Computed values

When Sc_Ir in the outermost atomic layer of Ir(111) is calculated with rev-vdW-DF2, the Sc height above the topmost atoms of the clean surface is 0.41 angstrom, the displacement Δr of Sc from its nominal lattice site is 0.41 angstrom, the distance between Sc and the closest Ir atom is 2.79 angstrom, the q_Bader(Sc) is 1.53 e and the maximum host-atom displacement is 0.05 angstrom.

When Sc substituting for one Ru atom at a depth of 1.3 Å in Al-terminated RuAl(100) is calculated with rev-vdW-DF2, the Sc height above the topmost atoms of the clean surface is -1.32 angstrom, the displacement Δr of Sc from its nominal lattice site is 0.06 angstrom, the distance between Sc and the closest Al atom is 2.72 angstrom, the distance between Sc and the closest Ru atom is 2.83 angstrom, the q_Bader(Sc) is 1.18 e and the maximum host-atom displacement is 0.24 angstrom.

We ran rev-vdW-DF2 on scandium replacing one aluminum atom 2.5 Å beneath the Al3Sc(111) surface terminated by aluminum and scandium and found that its Sc height above the topmost atoms of the clean surface is -2.39 angstrom, its displacement Δr of Sc from its nominal lattice site is 0.12 angstrom, its distance between Sc and the closest Al atom is 2.88 angstrom, its d_Sc–Sc (Sc atom to closest Sc) is 2.95 angstrom, its q_Bader(Sc) is 1.03 e and its maximum host-atom displacement is 0.21 angstrom.

When Sc substituting for one Ni atom at a depth of 4.2 Å in Al/Ni-terminated NiAl(110) is calculated with rev-vdW-DF2, the Sc height above the topmost atoms of the clean surface is -4.01 angstrom, the displacement Δr of Sc from its nominal lattice site is 0.14 angstrom, the distance between Sc and the closest Al atom is 2.64 angstrom, the distance between Sc and the closest Ni atom is 2.73 angstrom, the q_Bader(Sc) is 1.11 e and the maximum host-atom displacement is 0.32 angstrom.

When Sc substituting for one Si atom at a depth of 0.3 Å in Ni/Si-terminated NiSi(111) (axis convention b < a < c) is calculated with rev-vdW-DF2, the Sc height above the topmost atoms of the clean surface is 0.07 angstrom, the displacement Δr of Sc from its nominal lattice site is 0.76 angstrom, the distance between Sc and the closest Ni atom is 2.51 angstrom, the distance between Sc and the closest Si atom is 2.77 angstrom, the q_Bader(Sc) is 1.43 e and the maximum host-atom displacement is 0.20 angstrom.

When the Sc_Si defect in the terminating Si plane of the C54 TiSi2(111) surface (indices refer to a cell with a < b < c) is calculated with rev-vdW-DF2 (remark: the clean surface is partly reconstructed), the Sc height above the topmost atoms of the clean surface is 0.42 angstrom, the displacement Δr of Sc from its nominal lattice site is 0.59 angstrom, the distance between Sc and the closest Si atom is 2.66 angstrom, the distance between Sc and the closest Ti atom is 2.85 angstrom, the q_Bader(Sc) is 1.03 e and the maximum host-atom displacement is 0.21 angstrom.